First-principles data

Formula; Symmetry; Case; Method; Remark; Result
Pt2Cu4Al9; P-3m1; on the lattice of Ni2Cu4Al9; DFT (PBEsol); -; density of states within about 0.4 eV of the Fermi level 0.236 states/eV per atom
WTi2IrO8; Cmm2; +1.5% uniaxial strain along [001]; DFT (r2SCAN); -; "density of states within about 0.4 eV of the Fermi level 0.257 states/eV per atom; energy relative to the unstrained cell 1.859 meV/atom; uniaxial stress, positive in tension 3.719 GPa"
WCr2PtC; P4/mmm; -; WC; -; "density of states within about 0.4 eV of the Fermi level 0.876 states/eV per atom; largest spin moment on one atom 1.401 μB"
MgPd4O8; R-3m; -; DFT (PBEsol); doubtful: the cells may differ in a second way, such as a distortion that only some of them made, so their differences needn't come from the stated change; density of states within about 0.4 eV of the Fermi level 0.619 states/eV per atom
CaCo3V4O12; Im-3; -; DFT (PBEsol); doubtful; "density of states within about 0.4 eV of the Fermi level 0.841 states/eV per atom; spin polarisation near the Fermi level -26.38 %"
HfNbSe4; P-3m1; -; DFT (r2SCAN); -; density of states within about 0.4 eV of the Fermi level 0.355 states/eV per atom
Co2Cu2In2BiSb; P1; P1 order with 67% unlike pairs; DFT (PBEsol); -; "density of states within about 0.4 eV of the Fermi level 0.600 states/eV per atom; energy relative to the Pm order -2.217 meV/atom"
ScTaRu; Pmmm; on the lattice of HfScRu; DFT (LDA); -; density of states within about 0.4 eV of the Fermi level 0.856 states/eV per atom
ZrTiFe2Ir2Ga2; I-4; -; MS-B86bl; -; density of states within about 0.4 eV of the Fermi level 0.422 states/eV per atom
HfV3Co4Si4; Pm; -; DFT (PBEsol); -; density of states within about 0.4 eV of the Fermi level 0.776 states/eV per atom
Ti3TaAl2N2; P-3m1; -1.5% uniaxial strain along [11-20]; rSCAN; -; density of states within about 0.4 eV of the Fermi level 0.364 states/eV per atom
Sn3Pt2Se10; P-3m1; +2% biaxial strain in the (0001) plane; DFT (LDA); -; density of states within about 0.4 eV of the Fermi level 0.172 states/eV per atom